- Ba2PdAu [P2_1/m]: r²SCAN modulus of the gold nuclear quadrupole coupling e²Qq/h 251 MHz, Au NQR frequency ν_NQR (highest line) 128 MHz
- La2Ir3Ga [R-3m]: r²SCAN modulus of the iridium nuclear quadrupole coupling e²Qq/h 528 MHz, Ir NQR frequency ν_NQR (highest line) 283 MHz
- La2AuGa7 [P-4m2]: r²SCAN modulus of the gold nuclear quadrupole coupling e²Qq/h 239 MHz, Au NQR frequency ν_NQR (highest line) 119 MHz
- KAuPuSe3 [Cmcm]: r2SCAN+rVV10 modulus of the gold nuclear quadrupole coupling e²Qq/h 165 MHz, Au NQR frequency ν_NQR (highest line) 83.4 MHz
- BaAuGe [P63/mmc]: r²SCAN modulus of the gold nuclear quadrupole coupling e²Qq/h 407 MHz, Au NQR frequency ν_NQR (highest line) 203 MHz
- ZrRuPtIn [I-4m2]: r²SCAN modulus of the ruthenium nuclear quadrupole coupling e²Qq/h 13.3 MHz, Ru NQR frequency ν_NQR (highest line) 4.00 MHz, electric field gradient V_zz at Pt 8.93 ×10²¹ V/m², η_Q(Pt) 0.00
- Li2Hg(HF2)F4 [C2/m]: r²SCAN modulus of the mercury nuclear quadrupole coupling e²Qq/h 126 MHz, Hg NQR frequency ν_NQR (highest line) 62.9 MHz
- Sc2RuPt3Si4 [P-4m2]: r²SCAN modulus of the ruthenium nuclear quadrupole coupling e²Qq/h 8.94 MHz, Ru NQR frequency ν_NQR (highest line) 2.68 MHz
- Ti3Ir2Ge3 [P-62m]: r²SCAN modulus of the iridium nuclear quadrupole coupling e²Qq/h 191 MHz, Ir NQR frequency ν_NQR (highest line) 95.7 MHz
- CrRh6Ir [P4/mmm]: r²SCAN modulus of the iridium nuclear quadrupole coupling e²Qq/h 85.4 MHz, Ir NQR frequency ν_NQR (highest line) 42.8 MHz
- Ca3IrAl3Si2 [P-62m]: r²SCAN modulus of the iridium nuclear quadrupole coupling e²Qq/h 328 MHz, Ir NQR frequency ν_NQR (highest line) 164 MHz
- Ca8Ir2Au [Cm]: r²SCAN modulus of the gold nuclear quadrupole coupling e²Qq/h 137 MHz, Au NQR frequency ν_NQR (highest line) 78.9 MHz